{"formula": "monoclinic ordered PbS0.8Se0.2", "sg": "C2/m", "case": "+1.5% equibiaxial strain in (001)", "xc": "DFT (r2SCAN)", "energy relative to the unstrained cell [meV/atom]": 3.892, "mean in-plane stress, positive in tension [GPa]": 1.539}
{"formula": "HfZr3O8", "sg": "C2/m", "xc": "DFT (PBE)", "calculated smallest direct gap [eV]": 3.659}
{"formula": "trigonal AlSc2N3", "sg": "P-3m1", "case": "uniaxial strain ε = +1.2% along [0001]", "xc": "DFT (PBE)", "mean transverse strain [%]": -0.182}
{"formula": "trigonal ordered Ga0.5Al0.5Sb", "sg": "P3m1", "xc": "RPBE", "lowest optical phonon at the zone centre (negative if imaginary) [cm⁻¹]": 40.12}
{"formula": "tetragonal IrCoSi2", "sg": "P4/mmm", "xc": "DFT (PBEsol)", "volume [Å³ per atom]": 11.8}
{"formula": "Co3GaN", "sg": "Pm-3m", "xc": "DFT (PBE)", "net moment [μB per atom]": 0.50}
{"formula": "tetragonal ordered Sc0.5In0.5N", "sg": "P4/mmm", "xc": "r2SCAN0", "calculated smallest direct gap [eV]": 3.176}
{"formula": "rhombohedral TaBiSn2O6", "sg": "R-3", "xc": "DFT (PBE)", "remark": "without LO-TO splitting", "top optical phonon [cm⁻¹]": 721}
{"formula": "monoclinic MoTiMn2O7", "sg": "Cm", "xc": "PBE+U", "mean electron mass [electron masses]": 2.39}
{"formula": "rhombohedral Ag2ReCl6", "sg": "R-3", "case": "-1.6% equibiaxial strain in (0001)", "xc": "HSE06@PBE", "calculated band gap [eV]": 2.25}
{"formula": "PdAuBi8", "sg": "C222", "case": "-3% biaxial strain in the (100) plane, other dimensions held", "xc": "TPSS", "calculated band gap [eV]": 0.00}
{"formula": "monoclinic CrFe3Ag3O8", "sg": "C2/m", "xc": "PBE+U", "largest spin moment on one atom [μB]": 4.240}